Computed values

- methylated amorphous SiO2 with 2.8 Si-CH3/nm² and 1.4 OH/nm² (model of SiOCH), tetrakis(dimethylamido)hafnium adsorbed, 1.45 nm² supercell: transition-state theory on rev-vdW-DF2//r²SCAN+rVV10 (remark: not checked against measurements; one patch of a glass that a learned potential made; the slab may have a lower form) log10[k_des,mol (s⁻¹)] at 150 °C 12.1
- Ru (0001), bare, dichlorobis(cyclopentadienyl)hafnium adsorbed on a full inhibitor layer of acetic acid (bound by AcOH → C2H3O2* + ½ H2; 7.6 per nm²), less one molecule per cell,, 1.57 nm² supercell: transition-state theory on optB88-vdW//r²SCAN+rVV10 (remark: not checked against measurements; with estimated vibrations) log10[k_des,mol (s⁻¹)] at 150 °C 11.3, log10[k_des,mol (s⁻¹)] at 250 °C 12.5
- TiN(111), with a full layer of NH in the places of the next N, H2 adsorbed, 0.93 nm² cell: transition-state theory on r²SCAN+rVV10 (remark: not checked against measurements) log10[k_des,mol (s⁻¹)] at 350 °C 13.0, log10[k_des,mol (s⁻¹)] at 450 °C 12.9
- Cu (111), bare, (cyclopentadienyl)tris(dimethylamido)hafnium adsorbed on a full inhibitor layer of aniline (bound by aniline → C6H6N* + ½ H2; 5.4 per nm²), less one molecule per cell,, 1.48 nm² supercell: transition-state theory on optB88-vdW//r²SCAN+rVV10 (remark: not checked against measurements; with estimated vibrations) log10[k_des,mol (s⁻¹)] at 150 °C 10.6, log10[k_des,mol (s⁻¹)] at 250 °C 12.3